First-principles data

rhombohedral WMoC in R3m by optB88-vdW => mean density of states in a window of roughly ±0.2 eV centred on EF 0.508 states/eV per atom, average Fermi velocity 5.618 10⁵ m/s
elemental iron (Fe), thin (001)-oriented layer, ≈9 Å thick, Fe → Co substitution at the outermost Fe sites by DFT-PBEsol => mean density of states in a window of roughly ±0.2 eV centred on EF 1.462 states/eV per atom, degree of spin polarisation around EF -65.19 %, maximum local spin moment 2.424 Bohr magnetons
PbSn in R-3m, (11-20) surface, 8.5 Å film by DFT-PBEsol => mean density of states in a window of roughly ±0.2 eV centred on EF 0.384 states/eV per atom
orthorhombic PtNiAl2 in Pmn2_1, (100) slab, film thickness 8.2 Å by DFT (r2SCAN) => mean density of states in a window of roughly ±0.2 eV centred on EF 0.397 states/eV per atom
tetragonal WGeSi in I4mm, (100) slab, film thickness 6.5 Å by optB88-vdW => mean density of states in a window of roughly ±0.2 eV centred on EF 0.740 states/eV per atom
α-elemental chromium, (111) slab, film thickness 5.7 Å by DFT (r2SCAN) (remark: doubtful) => mean density of states in a window of roughly ±0.2 eV centred on EF 1.048 states/eV per atom
CuPt-ordered Ga2AsSb in R3m by DFT-PBE (remark: doubtful) => mean density of states in a window of roughly ±0.2 eV centred on EF 0.018 states/eV per atom
fcc cobalt metal, (001) slab, film thickness 5.2 Å by vdW-DF-cx => mean density of states in a window of roughly ±0.2 eV centred on EF 1.572 states/eV per atom, degree of spin polarisation around EF -79.99 %, maximum local spin moment 1.835 Bohr magnetons
orthorhombic TaWSi4 in Cmmm, (100) slab, film thickness 9.1 Å by DFT-PBEsol => mean density of states in a window of roughly ±0.2 eV centred on EF 0.521 states/eV per atom
B2 AlPd in Pm-3m, (110) surface, 6.5 Å film by DFT-PBEsol => mean density of states in a window of roughly ±0.2 eV centred on EF 0.417 states/eV per atom
CoNiSbI in P3m1, (11-20) surface, 7.8 Å film by DFT-PBE => mean density of states in a window of roughly ±0.2 eV centred on EF 0.897 states/eV per atom
titanium(IV) carbide (TiC), thin (001)-oriented layer, film thickness ~9 Å by DFT (r2SCAN) => mean density of states in a window of roughly ±0.2 eV centred on EF 0.153 states/eV per atom
CaNi2As2 in I4/mmm, (100) surface, 4.1 Å film by DFT-PBE => mean density of states in a window of roughly ±0.2 eV centred on EF 0.554 states/eV per atom
orthorhombic ZrNiSi2 in Pmn2_1 by DFT-PBE => mean density of states in a window of roughly ±0.2 eV centred on EF 0.294 states/eV per atom
orthorhombic MgScGe2 in Amm2, (010) slab, film thickness 4.0 Å by DFT-PBEsol => mean density of states in a window of roughly ±0.2 eV centred on EF 0.778 states/eV per atom
CaF2-type nickel disilicide, (110) slab, film thickness 17.3 Å by revPBE => mean density of states in a window of roughly ±0.2 eV centred on EF 0.297 states/eV per atom